formula; symmetry; method; result
MnTi3S6; R-3; r2SCAN meta-GGA; "⟨V_Bader⟩(Mn) 10.8 Å³; ⟨V_Bader⟩(Ti) 9.1 Å³; ⟨V_Bader⟩(S) 24.2 Å³"
ThRhSi3; I4mm; r2SCAN meta-GGA; "shear modulus 66.4 GPa; tensile modulus 172 GPa; Poisson ratio 0.29; density 7.93 g/cm3; bulk modulus under hydrostatic loading 140 GPa; universal anisotropy index (5G_V/GR + KV/KR − 6) 0.06"
Cs3Ho2PmS6; C2/m, No. 12; r²SCAN+rVV10; "Cs 5p orbital occupancy per atom 6.0; VBM-referenced center of mass of the occupied Cs 5p partial DOS -7.97 eV; Pm 5d orbital occupancy per atom 1.8; Ho 5d orbital occupancy per atom 1.8; S 3p orbital occupancy per atom 4.9; VBM-referenced center of mass of the occupied S 3p partial DOS -1.35 eV"
Na2(NH3)3BC3N3; Cmc21; r²SCAN+rVV10; "electron density-of-states effective mass 2.2 mₑ; effective density of states for electrons at room temperature 8e+19 per cm³; energy difference between the first and second conduction bands 0.00 eV; mh* 3.2 mₑ; valence-band density-of-states effective mass 4.3 mₑ; effective density of states for holes at room temperature 2.2e+20 per cm³"
Cl2IO2Rb; Cmcm, No. 63; r²SCAN+rVV10 shifted to the HSE06 gap; "E_onset (direct absorption, α = 1/μm) 4.52 eV; calculated blueshift of the absorption onset from the bandgap 0.01 eV; E_onset (direct absorption, α = 10/μm) 4.61 eV; α_dir(589 nm) 0.00 per μm; ideal solar conversion efficiency of a 0.5 micron thick PV cell without phonon-assisted absorption 0.0 %"
GdCu3(OH)6Cl3; P-3m1; r2SCAN meta-GGA; V/N 12 Å³ per atom
Br7Cs2Ge2Rb; C2/m, No. 12; r²SCAN+rVV10; "⟨V_Bader⟩(Cs) 40.0 Å³; ⟨V_Bader⟩(Rb) 31.2 Å³; ⟨V_Bader⟩(Ge) 17.1 Å³; ⟨V_Bader⟩(Br) 39.4 Å³"
Gd2SCl4; C2/c; r²SCAN shifted to the HSE06 gap; "long-wavelength limit of the optical refractive index n∞ 2.00; high-frequency dielectric constant 4.02; refractive index at 589 nm 2.05; static electronic birefringence 0.055; optical birefringence at 589 nm 0.062; Abbe number 32"
Cu2GeNiS4; C2, No. 5; r2SCAN meta-GGA; "shortest Ge–S distance 2.25 Å; shortest Ni–S distance 2.25 Å; shortest Cu–S distance 2.27 Å"
LaRhSb2; P4/nmm; r²SCAN+rVV10; Rh magnetic moment 0.34 Bohr magnetons
AgLa5Sn3; P63/mcm, No. 193; r2SCAN meta-GGA; "electric field gradient (EFG) Vzz at silver nuclei -0.76 ×10²¹ V/m²; (Vxx − Vyy)/Vzz at the Ag site 0.00; electric field gradient (EFG) Vzz at tin nuclei 5.48 ×10²¹ V/m²; (Vxx − Vyy)/Vzz at the Sn site 0.57"
Au3NiSc2; P4mm, No. 99; r2SCAN meta-GGA; "Sc 3d projected DOS at the Fermi level (states/eV per Sc atom) 0.65; Ni 3d projected DOS at the Fermi level (states/eV per Ni atom) 0.52; Au 5d projected DOS at the Fermi level (states/eV per Au atom) 0.031"